Calculated properties

Calculations on Ba6PtRu2O12Cl2 [P-3m1] with r²SCAN yield a rigidity modulus of 23.9 GPa, an E of 63.1 GPa, a negative ratio of transverse to axial strain of 0.32, a density of 5.54 g/cm³, a bulk modulus B of 59.3 GPa and an A^U of 1.5. Calculations on Sr2Eu2SbAsO [I4mm] with r2SCAN+rVV10 yield an electron occupation of the 5d subshell per europium atom of 1.4, a normalized first moment of the occupied Eu 5d projected density of states about EF of -3.88 eV, an electron occupation of the 4f subshell per europium atom of 6.9, a normalized first moment of the occupied Eu 4f projected density of states about EF of -0.42 eV, an electron occupation of the 5s subshell per antimony atom of 1.6 and a normalized first moment of the occupied Sb 5s projected density of states about EF of -9.47 eV. Calculations on ScInMo2O8 [P-3m1] with r2SCAN+U yield an electron occupation of the 3d subshell per scandium atom of 1.1, an occupied Sc 3d band center relative to the valence band maximum of -3.77 eV, an electron occupation of the 5s subshell per indium atom of 1.9, an occupied In 5s band center relative to the valence band maximum of -0.88 eV, an electron occupation of the 5p subshell per indium atom of 0.4 and an occupied In 5p band center relative to the valence band maximum of -3.46 eV. With r2SCAN+U, we obtain for Lu2V2O7 [P1] a density of 6.11 g/cm³.